DFT results

| Crystal | Space group | System | Method | Remark | Result |
|---|---|---|---|---|---|
| CaCo2Zn9 | P6/mmm, No. 191 | -3.6% (0001) biaxial strain, out-of-plane dimension fixed | DFT (PBEsol) | - | mean nearest-neighbour (NN) spacing 2.448 Å; shortest Zn–neighbor distance in the first coordination shell 2.319 Å; longest Zn–X distance (X = first-shell neighbor) 3.008 Å |
| YSc2GaN4 | I4/mmm, No. 139 | -3% (100) biaxial strain, out-of-plane dimension fixed | DFT (PBEsol) | - | mean nearest-neighbour (NN) spacing 2.104 Å; shortest Sc–neighbor distance in the first coordination shell 2.135 Å; longest Sc–X distance (X = first-shell neighbor) 2.304 Å |
| PdAu3 | C2/m, No. 12 | +2.4% (100) biaxial strain, out-of-plane dimension fixed | DFT (PBE) | - | mean nearest-neighbour (NN) spacing 2.890 Å; shortest Pd–neighbor distance in the first coordination shell 2.888 Å; longest Pd–X distance (X = first-shell neighbor) 3.037 Å |
| Ag2Cu3NiSn2 | Amm2 | +2% biaxial strain in the (001) plane, other dimensions held | DFT (PBEsol) | - | mean nearest-neighbour (NN) spacing 2.687 Å; shortest Ni–neighbor distance in the first coordination shell 2.687 Å; longest Ni–X distance (X = first-shell neighbor) 2.977 Å |
| LiMnO2 | Fddd, No. 70 | -2.25% (001) biaxial strain, out-of-plane dimension fixed | DFT (PBEsol) | - | mean nearest-neighbour (NN) spacing 1.905 Å; shortest O–neighbor distance in the first coordination shell 1.880 Å; longest O–X distance (X = first-shell neighbor) 2.311 Å |
| PtCo2NiSi4 | Pm, No. 6 | constrained to the PtPd2NiSi4 lattice | DFT (PBEsol) | - | mean nearest-neighbour (NN) spacing 2.361 Å; average distance from the Co site to its 10 nearest neighbors 2.611 Å |
| SnSTe | - | 2D sheet, constrained to the MoSTe lattice | DFT (PBEsol) | - | mean nearest-neighbour (NN) spacing 2.791 Å; thickness t measured between outermost atomic centres 4.706 Å; average distance from the Sn site to its 6 nearest neighbors 2.922 Å |
| WSeS | - | 2D sheet, uniaxially strained by +0.75% along a shortest lattice vector | DFT (PBE) | - | mean nearest-neighbour (NN) spacing 2.461 Å; thickness t measured between outermost atomic centres 3.460 Å; shortest W–neighbor distance in the first coordination shell 2.412 Å; longest W–X distance (X = first-shell neighbor) 2.564 Å; in-plane transverse strain -0.150 % |
| RbCuGaN2 | P-4m2, No. 115 | constrained to the RbCuAlN2 lattice | DFT (PBE) | - | mean nearest-neighbour (NN) spacing 2.219 Å; average distance from the Ga site to its 4 nearest neighbors 2.035 Å |
| Ag6GaSb | Pmm2 | -2.25% uniaxial strain along [100], other dimensions held | r2SCAN meta-GGA | - | mean nearest-neighbour (NN) spacing 2.860 Å; shortest Ag–neighbor distance in the first coordination shell 2.829 Å; longest Ag–X distance (X = first-shell neighbor) 3.200 Å |
| SnSi7C8 | P3m1, No. 156 | sheared by +1.5% between the [0001] and [1-100] axes | DFT (PBE) | - | mean nearest-neighbour (NN) spacing 1.905 Å; shortest C–neighbor distance in the first coordination shell 1.849 Å; longest C–X distance (X = first-shell neighbor) 2.056 Å |
| AuCu2Sn | Pmmn, No. 59 | sheared by +3.38% between the [001] and [010] axes | r2SCAN meta-GGA | - | mean nearest-neighbour (NN) spacing 2.690 Å; shortest Sn–neighbor distance in the first coordination shell 2.746 Å; longest Sn–X distance (X = first-shell neighbor) 3.009 Å |
| In3GaP4 | Amm2, No. 38 | sheared by +3.38% between the [100] and [010] axes | DFT (PBEsol) | - | mean nearest-neighbour (NN) spacing 2.453 Å; shortest P–neighbor distance in the first coordination shell 2.389 Å; longest P–X distance (X = first-shell neighbor) 2.563 Å |
| Hg2SeTe | Amm2, No. 38 | - | DFT (PBE) | doubtful | mean nearest-neighbour (NN) spacing 2.812 Å |
| Al3PSb2 | P3m1, No. 156 | constrained to the Ga3PSb2 lattice | DFT (PBEsol) | - | mean nearest-neighbour (NN) spacing 2.500 Å; average distance from the Al site to its 4 nearest neighbors 2.557 Å |
| YTaO4 | P-4m2, No. 115 | constrained to the ScTaO4 lattice | DFT (PBE) | - | mean nearest-neighbour (NN) spacing 2.095 Å; average distance from the Y site to its 4 nearest neighbors 2.165 Å |
| Sc2Se2Te | - | 2D sheet | DFT (PBE) | - | mean nearest-neighbour (NN) spacing 2.751 Å; thickness t measured between outermost atomic centres 6.468 Å; lattice parameter along the a axis 3.946 Å; average distance from the Sc site to its 6 nearest neighbors 2.798 Å |
| ZrS2 | - | 2D sheet | DFT (PBEsol) | - | mean nearest-neighbour (NN) spacing 2.549 Å; thickness t measured between outermost atomic centres 2.895 Å; lattice parameter along the a axis 3.633 Å; average distance from the Zr site to its 6 nearest neighbors 2.549 Å |
| CuTaS3 | Pnma, No. 62 | -2.25% strain along the [001] axis, no transverse cell relaxation | DFT (PBEsol) | - | mean nearest-neighbour (NN) spacing 2.258 Å; shortest S–neighbor distance in the first coordination shell 2.237 Å; longest S–X distance (X = first-shell neighbor) 2.641 Å |
| SnPbO3 | Amm2, No. 38 | -3.6% (001) biaxial strain, out-of-plane dimension fixed | DFT-LDA | - | mean nearest-neighbour (NN) spacing 2.049 Å; shortest O–neighbor distance in the first coordination shell 1.955 Å; longest O–X distance (X = first-shell neighbor) 2.038 Å |
| NbMoSe4 | - | sheet | r2SCAN meta-GGA | - | mean nearest-neighbour (NN) spacing 2.553 Å; thickness t measured between outermost atomic centres 3.348 Å; lattice parameter along the a axis 3.412 Å; b 5.904 Å; average distance from the Nb site to its 6 nearest neighbors 2.586 Å |
| KBiTi2O6 | Pmm2, No. 25 | constrained to the KBiZr2O6 lattice | DFT (PBE) | - | mean nearest-neighbour (NN) spacing 2.054 Å; average distance from the Ti site to its 6 nearest neighbors 2.129 Å |
| In2Al2P3Sb | Amm2, No. 38 | constrained to the In2Ga2P3Sb lattice | DFT (PBEsol) | - | mean nearest-neighbour (NN) spacing 2.464 Å; average distance from the Al site to its 4 nearest neighbors 2.456 Å |
| TiGaAl | I4_1md, No. 109 | +3% strain along the [001] axis, no transverse cell relaxation | DFT (PBEsol) | - | mean nearest-neighbour (NN) spacing 2.701 Å; shortest Ti–neighbor distance in the first coordination shell 2.703 Å; longest Ti–X distance (X = first-shell neighbor) 3.087 Å |
| Pb3CdSn2Se6 | Cmmm, No. 65 | constrained to the Pb3CdSn2S6 lattice | r2SCAN meta-GGA | - | mean nearest-neighbour (NN) spacing 2.845 Å; average distance from the Se site to its 6 nearest neighbors 2.927 Å |
| AgZnF3 | Pnma, No. 62 | constrained to the NaZnF3 lattice | r2SCAN meta-GGA | - | mean nearest-neighbour (NN) spacing 2.059 Å; average distance from the Ag site to its 8 nearest neighbors 2.521 Å |
| Zn2HfSnO6 | R3, No. 146 | +2.4% (11-20) biaxial strain, out-of-plane dimension fixed | DFT (PBEsol) | - | mean nearest-neighbour (NN) spacing 1.995 Å; shortest O–neighbor distance in the first coordination shell 1.966 Å; longest O–X distance (X = first-shell neighbor) 2.502 Å |
| Sn2STe | Pm, No. 6 | constrained to the Ge2STe lattice | DFT (PBEsol) | - | mean nearest-neighbour (NN) spacing 2.749 Å; mean first-shell distance ⟨R⟩ for the Sn site 2.739 Å |
| Ta2O5 | Pmm2, No. 25 | +3% strain along the [010] axis, no transverse cell relaxation | DFT (PBEsol) | - | mean nearest-neighbour (NN) spacing 1.942 Å; shortest O–neighbor distance in the first coordination shell 1.921 Å; longest O–X distance (X = first-shell neighbor) 2.163 Å |
| EuPbSeTe | R3m, No. 160 | +1.5% (0001) biaxial strain, out-of-plane dimension fixed | DFT (PBEsol) | - | mean nearest-neighbour (NN) spacing 3.106 Å; shortest Te–neighbor distance in the first coordination shell 3.219 Å; longest Te–X distance (X = first-shell neighbor) 3.257 Å |
| ZnGeO3 | C2/m | on the lattice of ZnSnO3 | DFT (PBE) | - | mean nearest-neighbour (NN) spacing 1.925 Å; average distance from the Ge site to its 6 nearest neighbors 2.053 Å |
| In2AlAs2Sb | Imm2 | on the lattice of In2AlP2Sb | DFT (PBEsol) | - | mean nearest-neighbour (NN) spacing 2.536 Å; average distance from the As site to its 4 nearest neighbors 2.549 Å |